Calculated properties

1. calcite-type MgCO3, -1.5% strain applied along the [1-100] axis: PET-OMat-S+D3(BJ) (machine-learned potential) total energy per atom referenced to zero strain 1.565 meV atom⁻¹, applied uniaxial stress (σ > 0 for tension) -3.446 GPa
2. MnSnTaS6 in #156: rVV10 C13 15.72 GPa, C33 41.47 GPa, C44 10.58 GPa, highest spin magnetic moment among all atomic sites 2.946 Bohr magnetons, Poisson's ratio ν_H in the Hill approximation 0.255
3. BaGeF4 in #123: MS1 conduction-band effective mass 0.59 mₑ
4. LiTl4Br3I2 in C2/m: PBEsol conduction-band effective mass 0.47 mₑ
5. Sr2BN2I in #166: PBEsol theoretical electronic band gap 2.5 eV
6. Zn4SSeTe2 in #156: PBEsol+D3(BJ) (remark: without LO-TO splitting) top zone-centre optical mode 341 cm⁻¹
7. Zr2N2O in #139, under biaxial strain of -0.8% in the (001) plane: PBEsol total energy per atom referenced to zero strain 1.476 meV atom⁻¹, average of the two in-plane principal stresses (tension taken as positive) -1.646 GPa
8. TaNbCu3Al3 in #99: HSEsol lowest zone-centre optic mode frequency (negative when imaginary) 114.7 cm⁻¹
9. GaAl3Sb3As in #25, under biaxial strain of -1.5% in the (100) plane: r2SCAN volume per atom 27 Å3/atom
10. BaCuZnAl in #160: SevenNet-0 (machine-learned potential) volume per atom 24 Å3/atom
11. In2GaAlN4 in R3m: WC (remark: doubtful: it includes the strain energy of another functional's geometry) ΔH_f -0.6 eV per atom
12. ScAgS2 in #156: r2SCAN harmonic mean of the directional hole effective masses 0.480 mₑ
13. F in #12: DD-r2SCANH theoretical E_g (direct) 11.96 eV
14. D022 NbAl3, (110)-plane biaxial strain: -2.4%, cell clamped out of plane: MACE-MPA-0 (machine-learned potential) lowest zone-centre optic mode frequency (negative when imaginary) 214.8 cm⁻¹
15. Fe3RuGa12 in #38: PBEsol speed of sound (shear waves, polycrystal) 3.151 km/s, θ_D^el 414.3 K
16. LaGaF6 in #225: HSE06 ΔH_f -3.6 eV per atom
17. Na3CdF6 in #146: PBEsol (remark: without LO-TO splitting) top zone-centre optical mode 388 cm⁻¹
18. Y3Sc2AlN6 in #123: r2SCAN+SOC volume per atom 13 Å3/atom
19. ScZrAu6 in #123: PBEsol bulk modulus B 147 GPa
20. InAlS3 in #161: LDA conduction-band effective mass 0.14 mₑ
21. Y2In3Ga3As8 in #156: mTASK theoretical electronic band gap 0.7 eV
22. NbIrCo in #194, +2.4% strain applied along the [11-20] axis: PBEsol lowest zone-centre optic mode frequency (negative when imaginary) 89.59 cm⁻¹
23. Ti3Zn2Ge in #123: LAK D(E) averaged from about 0.2 eV below to about 0.2 eV above E_F 0.579 states/eV per atom, electron spin polarization in an energy window around E_F -14.21 %, highest spin magnetic moment among all atomic sites 0.852 Bohr magnetons
24. CdB2O4 in Cccm: r2SCAN+D3(BJ) (remark: doubtful) harmonic mean of the directional hole effective masses 1.699 mₑ
25. SrZrSi2O7 in #5, same cell size and shape as SrZrGe2O7: optB88-vdW theoretical electronic band gap 4.2 eV
26. ScZn2Si in #123: TPSS ΔH_f -0.4 eV per atom
27. BaCu2GaS4 in I-42m: r2SCAN D(E) averaged from about 0.2 eV below to about 0.2 eV above E_F 0.480 states/eV per atom
28. FrOsF6 in #166: r2SCAN net magnetization 0.4 μB/atom
29. MgLaAgSi2 in #119: MACE-MPA-0 (machine-learned potential) lowest zone-centre optic mode frequency (negative when imaginary) 91.19 cm⁻¹
30. BiSbTe5 in #8: PET-MAD-S 1.6+D3(BJ) (machine-learned potential) volume per atom 37 Å3/atom
31. LiZrSe2 in #164, +1.5% strain applied along the [0001] axis: TM volume per atom 20 Å3/atom
32. LaInSe2 in P21/m: r2SCAN (remark: without LO-TO splitting) top zone-centre optical mode 193 cm⁻¹